Calculated properties

Within HSE06 ΔSCF on r2SCAN+rVV10 geometries, a surface Zr atom (bonded to 6 O, and to N of the adsorbate; 1.2 Å below the adsorbate-free surface's top heavy atom) beside reacted Ta(NtBu)(NEt2)3 (split into C12H29N3Ta (on O and Zr) and C4H10N (on Zr)) on bare m-ZrO2(-111) surface (coverage = 0.56/nm2) (remark: its lab check passed, but had no case like this; its calibration, in a metal, may not carry over; other products may be lower; less sure for a transition metal in a compound) is found to have a Zr 3d5/2 core-level binding energy (CLBE, from the surface's pre-adsorption vacuum level, aligned to one measured peak) of 186.23 eV.